DFT results

MoC in P-6m2, Cu migration by the interstitial mechanism
functional: DFT (r2SCAN)
remark: not checked against measurements
migration barrier (within the (001) plane): 2.85 eV
upper bound on the migration barrier (in all three dimensions): 4.89 eV
solution energy at the highest saddle (against bulk Cu): 8.68 eV

4H-CSi in P6_3mc, migration of the As interstitial, path: the lowest for long-range travel within one plane, charge +1
functional: DFT (r2SCAN)
remark: a change of spin could lower the barrier; not checked against measurements
migration barrier: 3.16 eV

AuAl2 in Fm-3m, interstitial Al
functional: DFT (PBEsol)
remark: the same calculation in r2SCAN missed its lab check on diffusion in compounds
migration barrier: 1.07 eV
activation energy of diffusion, formation plus migration (stoichiometric crystal at 300 °C): 2.38 eV

Al2La in Fd-3m, substitutional La on the Al sublattice paired with a single Al vacancy
functional: RPBE
remark: the same calculation in r2SCAN missed its lab check on diffusion in compounds
migration barrier: 1.46 eV
activation energy of diffusion, formation plus migration (stoichiometric crystal at 300 °C): 3.85 eV

anatase TiO2 in I41/amd, Si migration by the vacancy mechanism, path: the lowest for long-range travel along one line, on Ti's site, paired with a vacancy of Ti, charge -4
functional: DFT (r2SCAN)
remark: not checked against measurements
migration barrier: 2.26 eV

isolated Si adatom on C49-phase TiSi2(001) with mixed Si/Ti termination, without surface reconstruction
functional: DFT (PBEsol)
remark: the same calculation in r2SCAN missed its lab check on pure metals' adatoms; this ideal face wouldn't be stable in equilibrium
migration barrier (along [100]): 0.45 eV
migration barrier counted from the lowest metastable state on its path (along [100]): 0.01 eV
migration barrier (across [100]): 1.64 eV
migration barrier counted from the lowest metastable state on its path (across [100]): 1.20 eV

PdSi in Pnma, substitutional Si on the Pd sublattice paired with a single Pd vacancy
functional: RPBE
remark: the same calculation in r2SCAN missed its lab check on diffusion in compounds; a lower path may exist
migration barrier (along a): 1.94 eV
activation energy of diffusion, formation plus migration (along a, stoichiometric crystal at 300 °C): 3.77 eV
migration barrier (along b): 1.17 eV
activation energy of diffusion, formation plus migration (along b, stoichiometric crystal at 300 °C): 3.00 eV
migration barrier (along c): 1.94 eV
activation energy of diffusion, formation plus migration (along c, stoichiometric crystal at 300 °C): 3.77 eV

bixbyite In2O3 in Ia-3, Be migration by the interstitial mechanism, path: the lowest for long-range travel, charge +2
functional: DFT (PBEsol)
remark: not checked against measurements
migration barrier: 1.53 eV

CNTi2 in I4_1/amd, vacancy-mediated migration of Ru, ordered alloy, substitutional on the Ti site, paired with a Ti vacancy
functional: PBEsol on r2SCAN geometries
remark: not checked against measurements; activation energies built on it missed their lab check
migration barrier (in all three dimensions): 4.26 eV
top of the highest hop in which the guest moves (above the lowest guest-vacancy pair): 4.33 eV

cubic O3Y2 in Ia-3, migration of the Ge interstitial, path: the lowest for long-range travel, charge 0
functional: hybrid DFT (HSE06)
remark: not checked against measurements
migration barrier: 0.85 eV

diffusion of the Al vacancy along the Σ3 (111)[1-10] symmetric tilt grain boundary in CsCl-type NiAl
functional: DFT (r2SCAN)
remark: not checked against measurements
migration barrier (along [1-10]): 1.69 eV
migration barrier (along [11-2]): 1.69 eV
migration barrier in the easiest direction minus the bulk's: -0.30 eV
migration barrier in the easiest direction minus the bulk's, plus the segregation energy: -0.51 eV

zincblende GeSi, migration of the Ag interstitial, an ordered alloy, path: the lowest for long-range travel, charge +1
functional: DFT (PBEsol)
remark: not checked against measurements
migration barrier: 0.42 eV
migration volume (positive if pressure raises the barrier): 3.2 Å³
slope of the migration barrier with tensile biaxial strain in the (001) plane: -20 meV/%
slope of the migration barrier with tensile strain under uniaxial stress along [110] (minimum over orientations): -25 meV/%
slope of the migration barrier with tensile strain under uniaxial stress along [110] (maximum over orientations): 5 meV/%

zincblende SeZn, migration of the H interstitial, path: the lowest for long-range travel, charge +1
functional: DFT (r2SCAN)
remark: not checked against measurements
migration barrier: 0.54 eV
migration volume (positive if pressure raises the barrier): -6.2 Å³
slope of the migration barrier with tensile biaxial strain in the (001) plane (minimum over orientations): 3 meV/%
slope of the migration barrier with tensile biaxial strain in the (001) plane (maximum over orientations): 57 meV/%
slope of the migration barrier with tensile strain under uniaxial stress along [110] (minimum over orientations): 1 meV/%
slope of the migration barrier with tensile strain under uniaxial stress along [110] (maximum over orientations): 54 meV/%

bcc W, V_W-mediated Si_W diffusion, path: the lowest for long-range travel
functional: RPBE
migration barrier: 1.81 eV

diffusion of the O self-interstitial along the Σ5 (210)[001] symmetric tilt grain boundary in rock-salt MgO, q = -2
functional: DD-PBE0
remark: not checked against measurements; no finite-size charge correction
migration barrier (along [001]): 0.16 eV
migration barrier (along [1-20]): 1.84 eV
migration barrier in the easiest direction minus the bulk's: -0.18 eV

diffusion of the Mo self-interstitial in bulk tetragonal MoSi2
functional: RPBE+D4
remark: the same calculation in r2SCAN missed its lab check
migration barrier: 1.33 eV

RuTi in Pm-3m, vacancy-mediated migration of Co, replacing ruthenium, with a ruthenium-site vacancy as its partner
functional: optB86b-vdW on r2SCAN geometries
remark: not checked against measurements; an upper bound; activation energies built on it missed their lab check
migration barrier (in all three dimensions): 4.06 eV
top of the highest hop in which the guest moves (above the lowest guest-vacancy pair): 3.11 eV

Cu in Fm-3m, vacancy-mediated migration of Co, replacing copper, with a copper-site vacancy as its partner
functional: RPBE on r2SCAN geometries
remark: not checked against measurements
migration barrier (in all three dimensions): 0.80 eV
top of the highest hop in which the guest moves (above the lowest guest-vacancy pair): 0.80 eV
solute-vacancy binding energy (positive if they attract): 0.02 eV

MnP-type NiSi, V_Si-mediated Ge_Si diffusion, path: the lowest for long-range travel along one line
functional: DFT (PBEsol)
remark: not checked against measurements
migration barrier: 1.62 eV

diffusion of the Ru vacancy in bulk RuAl
functional: DFT (r2SCAN)
remark: this method missed its lab check
migration barrier: 2.11 eV

Si adatom on Si-terminated fluorite CoSi2(311), bulk-truncated surface, most stable termination
functional: DFT (r2SCAN)
remark: this method missed its lab check on pure metals' adatoms; this ideal face wouldn't be stable in equilibrium
migration barrier (along [0-11]): 0.79 eV
migration barrier (across [0-11]): 1.04 eV

N2TaTi in I4_1/amd, migration of the W interstitial, chemically ordered alloy
functional: RPBE on r2SCAN geometries
remark: not checked against measurements
migration barrier (along [100]): 1.28 eV
migration barrier (in all three dimensions): 1.50 eV
solution energy at the highest saddle (against bulk W): 10.27 eV

Al3Ti in I4/mmm, V_Ti center, D0₂₂ phase
functional: DFT (r2SCAN)
remark: this method missed its lab check on diffusion in compounds
migration barrier (in the basal plane): 2.87 eV
activation energy of diffusion, formation plus migration (in the basal plane, stoichiometric crystal at 300 °C): 4.36 eV

Al2Ti in Cmmm, Al_i center, axes labelled so that a is shorter than b
functional: DFT (PBEsol)
remark: the same calculation in r2SCAN missed its lab check on diffusion in compounds
migration barrier (along a): 0.06 eV
activation energy of diffusion, formation plus migration (along a, stoichiometric crystal at 300 °C): 3.97 eV
migration barrier (along b): 1.73 eV
activation energy of diffusion, formation plus migration (along b, stoichiometric crystal at 300 °C): 5.65 eV
migration barrier (along c): 0.06 eV
activation energy of diffusion, formation plus migration (along c, stoichiometric crystal at 300 °C): 3.97 eV